Calculated properties

Within r²SCAN, Pca2₁ HfO2 with 3.12% Ba on cation sites, compensated by vacancies on 1.56% of O sites ((111) film at -3% biaxial strain, one quasi-random Hf31BaO63 cell, lowest unconstrained path found for polarization reversal in 32 formula units) (remark: not checked against measurements) is found to have an activation barrier for ferroelectric switching of 22.4 meV per formula unit.
Within r²SCAN+rVV10, Pca2₁ Hf0.5Zr0.5O2 with 3.12% Mn on cation sites, compensated by vacancies on 1.56% of O sites (stress-free, one quasi-random Zr16Hf15MnO63 cell, uniform polarization reversal through the tetragonal structure) (remark: not checked against measurements) is found to have an activation barrier for ferroelectric switching of 50.2 meV per formula unit, an energy of the switched state referenced to the as-built state, dopants staying on the same sites of 11.7 meV per formula unit and a spontaneous polarization Ps (half the switched charge along c) of 49.8 μC/cm2.
Zn-Hf co-doped wurtzite AlN with 12.5% Zn and 12.5% Hf on the cation sites (stress-free, one quasi-random Al36Zn6Hf6N48 cell, lowest unconstrained path found for polarization reversal in 48 formula units) was studied in HSE06 on r²SCAN+rVV10 geometries (remark: not checked against measurements), where its activation barrier for ferroelectric switching equals 66.8 meV per formula unit.
Within r²SCAN, GaN (wurtzite), Er content 41.7% of cation sites (stress-free, one quasi-random Ga28Er20N48 cell, uniform polarization reversal through the layered hexagonal structure) (remark: not checked against measurements) is found to have an activation barrier for ferroelectric switching of 191.6 meV per formula unit, an energy of the switched state referenced to the as-built state, dopants staying on the same sites of -6.3 meV per formula unit and a spontaneous polarization Ps (half the switched charge along c) of 102.9 μC/cm2.
Pca2₁ ZrO2 with 6.25% Lu on cation sites, compensated by vacancies on 1.56% of O sites (stress-free, one quasi-random Zr30Lu2O63 cell, uniform polarization reversal with the polar and spacer layers swapping roles) was studied in r²SCAN (remark: not checked against measurements), where its activation barrier for ferroelectric switching equals 33.6 meV per formula unit, its energy of the switched state referenced to the as-built state, dopants staying on the same sites equals 13.4 meV per formula unit and its spontaneous polarization Ps (half the switched charge along c) equals 46.5 μC/cm2.
wurtzite Al0.67Sc0.33N with B on 8.33% of the cation sites ((0001) film at -2% biaxial strain, one quasi-random Al28Sc16B4N48 cell, uniform polarization reversal through the layered hexagonal structure) was studied in HSE06 on r²SCAN+rVV10 geometries (remark: not checked against measurements), where its activation barrier for ferroelectric switching equals 297.7 meV per formula unit.
wurtzite ZnO with In on 4.17% of the cation sites and compensating vacancies on 2.08% of the cation sites (stress-free, one quasi-random Zn45In2O48 cell, lowest unconstrained path found for polarization reversal in 48 formula units) was studied in HSE06 on r²SCAN+rVV10 geometries (remark: not checked against measurements), where its activation barrier for ferroelectric switching equals 40.7 meV per formula unit.
Within HSE06 on r²SCAN+rVV10 geometries, wurtzite Al0.75Sc0.25N doped with Ge (12.5% of cation sites), charge-compensated by cation vacancies (4.17% of cation sites) (stress-free, one quasi-random Al28Sc12Ge6N48 cell, uniform polarization reversal through the layered hexagonal structure) (remark: not checked against measurements) is found to have an activation barrier for ferroelectric switching of 154.8 meV per formula unit.
Within r²SCAN, polar orthorhombic (Pca21) HfO2 with Gd on 3.12% of the cation sites and F on 1.56% of the anion sites (stress-free, one quasi-random Hf31GdO63F cell, lowest unconstrained path found for polarization reversal in 32 formula units) (remark: not checked against measurements) is found to have an activation barrier for ferroelectric switching of 62.5 meV per formula unit.
Within LDA, ZrO2:Ti (Pca2₁, Ti on 6.25% of cation sites) ((001) film at 0% biaxial strain, one quasi-random Zr30Ti2O64 cell, uniform polarization reversal through the tetragonal structure) (remark: not checked against measurements) is found to have an activation barrier for ferroelectric switching of 41.0 meV per formula unit, an energy of the switched state referenced to the as-built state, dopants staying on the same sites of 2.5 meV per formula unit and a spontaneous polarization Ps (half the switched charge along c) of 56.8 μC/cm2.
polar orthorhombic ZrO2 (space group Pca2₁) ((001) film at +1% biaxial strain, uniform polarization reversal through the tetragonal structure) was studied in LDA (remark: not checked against measurements), where its activation barrier for ferroelectric switching equals 44.0 meV per formula unit and its spontaneous polarization Ps (half the switched charge along c) equals 53.4 μC/cm2.
polar orthorhombic (Pca21) Hf0.5Zr0.5O2 with Sc on 6.25% of the cation sites and compensating vacancies on 1.56% of the O sites ((001) film at -2% biaxial strain, one quasi-random Hf15Zr15Sc2O63 cell, uniform polarization reversal with oxygen crossing the cation planes, through Pbcm) was studied in GGA-PBEsol (remark: not checked against measurements), where its activation barrier for ferroelectric switching equals 130.9 meV per formula unit, its energy of the switched state referenced to the as-built state, dopants staying on the same sites equals 2.2 meV per formula unit and its spontaneous polarization Ps (half the switched charge along c) equals 65.8 μC/cm2.
Ca-Si co-doped wurtzite AlN with 12.5% Ca and 12.5% Si on the cation sites (stress-free, one quasi-random Al36Ca6Si6N48 cell, uniform polarization reversal through the layered hexagonal structure) was studied in HSE06 on r²SCAN+rVV10 geometries (remark: not checked against measurements), where its activation barrier for ferroelectric switching equals 271.6 meV per formula unit.
Within LDA, wurtzite AlN doped with Ge (18.8% of cation sites), charge-compensated by cation vacancies (6.25% of cation sites) (stress-free, one quasi-random Al36Ge9N48 cell, lowest unconstrained path found for polarization reversal in 48 formula units) (remark: not checked against measurements) is found to have an activation barrier for ferroelectric switching of 71.4 meV per formula unit.
Within LDA, Zn-Si co-doped wurtzite GaN with 12.5% Zn and 12.5% Si on the cation sites (stress-free, one quasi-random Ga36Zn6Si6N48 cell, uniform polarization reversal through the layered hexagonal structure) (remark: not checked against measurements) is found to have an activation barrier for ferroelectric switching of 449.3 meV per formula unit, an energy of the switched state referenced to the as-built state, dopants staying on the same sites of 1.1 meV per formula unit and a spontaneous polarization Ps (half the switched charge along c) of 138.9 μC/cm2.
Within GGA-PBEsol, Pca2₁ ZrO2 with 3.12% Mg on cation sites, compensated by vacancies on 1.56% of O sites ((111) film at +3% biaxial strain, one quasi-random Zr31MgO63 cell, uniform polarization reversal with oxygen crossing the cation planes, through Pbcm) (remark: not checked against measurements; the polar phase is strongly distorted) is found to have an activation barrier for ferroelectric switching of 149.9 meV per formula unit, an energy of the switched state referenced to the as-built state, dopants staying on the same sites of -2.8 meV per formula unit and a spontaneous polarization Ps (half the switched charge along c) of 77.8 μC/cm2.